| compound | space group | case | method | remark | axial ⁹¹Zr hyperfine coupling b (A∥ = a + 2b) [MHz] |
|---|---|---|---|---|---|
| HfZrO4 | Pc | H_i-Mg_Hf complex, polar orthorhombic phase, Hf and Zr in alternate (001) planes, charge 0, spin 1/2, about C1 symmetry, nucleus: Zr with 7 O at 2.02 to 2.28 Å, 2.27 Å from the atom with the most spin | PBEsol on HSE06 geometries | this charge is never the stable one; the isotropic part lacks core polarization | 0.33 |
| monoclinic ZrO2 | - | V_O-Cl_O complex, charge 0, spin 1/2, on the O site with 3 Zr at a mean 2.09 Å and the O site with 3 Zr at a mean 2.09 Å, about C1 symmetry, nucleus: Zr with 7 O at 2.07 to 2.27 Å, 3.09 Å from the atom with the most spin | DD-PBE0 on HSE06 geometries | hardly checked against measurements for such a metal; the orbital term is left out, and may be large; the isotropic part lacks core polarization | -7.27 |